| crystal | space group | system | method | result |
|---|---|---|---|---|
| ErAu4 | I4/m | - | HSE03 | calculated band gap 0.00 eV |
| Au-Cu-Bi compound Au5CuBi4 | - | (110)-cut slab, about 12 Å thick, with Sb for the outermost Bi | N12 | DOS near EF (about ±0.2 eV) 0.502 states/eV per atom |
| trigonal SrPt2B (strontium platinum boride) | P3212 | C_B, 1 in 9 | mBEEF | DOS near EF (about ±0.4 eV) 0.333 states/eV per atom |
| tetragonal Hf-Cu-Zn compound Hf4CuZn3 | P4/mmm | - | GGA-PBEsol | DOS near EF (about ±0.2 eV) 0.780 states/eV per atom; polycrystalline shear modulus in the Voigt-Reuss-Hill approximation 39.64 GPa; isotropic Young's modulus in the Voigt–Reuss–Hill (VRH) scheme 108.0 GPa; elastic constant C11 154.1 GPa; elastic constant C12 115.1 GPa; elastic constant C13 120.4 GPa |
| triclinic WSnS4 (tungsten tin sulfide) | P1 | - | optB88-vdW | DOS near EF (about ±0.4 eV) 0.448 states/eV per atom |
| orthorhombic La4GeP2 (010) | Cmcm | 13.7 Å film | HSE | calculated band gap 0.00 eV |
| monoclinic Li8Te3SeO16 | P2 | - | DD-PBE0 | calculated band gap 5.01 eV |
| triclinic Ag2PdSnF8 (silver palladium tin fluoride) | P-1 | (110) surface, 7.5 Å film | r²SCAN | γ_surf 0.13 J/m2 |
| Zn4CdIn3Ga4 | I4mm | - | PET-MAD-S 1.6 (machine-learned potential) | compression modulus 52 GPa |
| Ba2ScP2 | C2/c | neutral N interstitial, 30-atom cell | r²SCAN | largest displacement of a host atom 0.375 Å |
| tetragonal Ag-Cu compound AgCu7 (100) | I4/mmm | 5.5 Å film | GGA-PBEsol | calculated band gap 0.00 eV |
| orthorhombic Ti-Cu-Ag-Al compound TiCu3AgAl | Amm2 | - | RPA@r²SCAN | E_f -0.11 eV/atom |
| PtPdSe4 | C2/m | sheet, 1 layer | OFR2 | VBM depth below vacuum 5.58 eV |
| LiUO3 | R3c | - | GGA-PBEsol | volume 12.6 Å^3/atom |
| tetragonal ordered Mg0.2Cd0.8S | I-4m2 | P_S (site 2 of 3), 1 in 15 | HSE | calculated largest Eg near the Fermi energy 2.057 eV; calculated energy gap between occupied and unoccupied states 0.000 eV |
| orthorhombic Mn-Co-Ni compound Mn6Co5Ni | Immm | neutral Vac_Mn (next to 6 Co and 2 Ni), 24-atom cell | GGA-PBEsol | DOS near EF (about ±0.4 eV) 0.976 states/eV per atom; electron spin polarization in an energy window around EF 58.15 %; total magnetic moment per cell 43.66 μB; maximum local spin moment 2.789 μB |